Calculated properties

When a randomly substituted solid solution of CaIr0.25Pt0.75O3 (Cmcm) is calculated with r²SCAN, the mean magnitude of m_s(Ir) inside atomic spheres is 0.41 μB.

When a randomly substituted solid solution of LuV0.75Cr0.25O3 (Pnma) is calculated with r2SCAN+U, the mean magnitude of m_s(V) inside atomic spheres is 1.51 μB and the mean magnitude of m_s(Cr) inside atomic spheres is 2.43 μB.

When a randomly substituted solid solution of Zr2Co0.25Ir0.75 (I4/mcm) is calculated with r²SCAN, the mean magnitude of m_s(Co) inside atomic spheres is 0.89 μB.

We ran r²SCAN on a randomly substituted solid solution of Ca1.5Sr2.5IrO6 (R-3c) and found that its mean magnitude of m_s(Ir) inside atomic spheres is 0.46 μB and its mean magnitude of m_s(O) inside atomic spheres is 0.05 μB.

When a randomly substituted solid solution of In0.938Mo0.062N (P63mc) is calculated with r²SCAN, the mean magnitude of m_s(Mo) inside atomic spheres is 0.95 μB.

We ran r²SCAN on a randomly substituted solid solution of Co21GaCrB6 (Fm-3m) and found that its mean magnitude of m_s(Co) inside atomic spheres is 1.41 μB, its mean magnitude of m_s(Cr) inside atomic spheres is 2.44 μB and its mean magnitude of m_s(B) inside atomic spheres is 0.08 μB.

We ran r²SCAN on a randomly substituted solid solution of ZrFe0.75Co0.25Si (Pnma) and found that its mean magnitude of m_s(Zr) inside atomic spheres is 0.07 μB, its mean magnitude of m_s(Fe) inside atomic spheres is 2.38 μB and its mean magnitude of m_s(Co) inside atomic spheres is 0.70 μB.

When a randomly substituted solid solution of Co2Mn0.5V0.5Al (Fm-3m) is calculated with r²SCAN, the mean magnitude of m_s(Co) inside atomic spheres is 0.98 μB, the mean magnitude of m_s(Mn) inside atomic spheres is 3.18 μB, the mean magnitude of m_s(V) inside atomic spheres is 0.37 μB and the mean magnitude of m_s(Al) inside atomic spheres is 0.06 μB.

We ran r²SCAN on a randomly substituted solid solution of WFeB (I4/mcm) (remark: The cell didn't keep the structure that is given, since the atoms of one kind of site moved 0.18 Å together, so its values are those of a distorted form) and found that its mean magnitude of m_s(Fe) inside atomic spheres is 2.45 μB.

When a randomly substituted solid solution of YTi0.25V0.75O3 (Pnma) is calculated with r2SCAN+U, the mean magnitude of m_s(Ti) inside atomic spheres is 0.11 μB and the mean magnitude of m_s(V) inside atomic spheres is 1.70 μB.

We ran r2SCAN+U on a randomly substituted solid solution of Fe1.25In0.75O3 (R-3c) and found that its mean magnitude of m_s(Fe) inside atomic spheres is 3.92 μB and its mean magnitude of m_s(O) inside atomic spheres is 0.08 μB.

We ran r²SCAN on a randomly substituted solid solution of Co0.5Pd1.5MnAl (Fm-3m) and found that its mean magnitude of m_s(Co) inside atomic spheres is 1.62 μB, its mean magnitude of m_s(Pd) inside atomic spheres is 0.23 μB and its mean magnitude of m_s(Mn) inside atomic spheres is 3.88 μB.